Calculated properties

r²SCAN gives a complex of a substitutional fluorine impurity at the oxygen site and a substitutional lutetium impurity at the hafnium site in monoclinic HfO2 (charge state 0, at the O site coordinated by 3 Hf at 2.04–2.14 Å) (remark: such values missed their lab check, which had only other elements; the frozen core may make Hf's shifts 10 to 20% too large) an initial-state Hf 4f binding-energy shift from the perfect crystal (one atom 2.8 Å from the defect's centre) of 0.23 eV and an initial-state Hf 4f binding-energy shift from the perfect crystal (one atom 3.1 Å from the defect's centre) of 0.25 eV.